With SCAN+rVV10, we obtain for orthorhombic ordered W0.5Mo0.5Se2 (Cmm2) a volume of 21.0 Å³ per atom.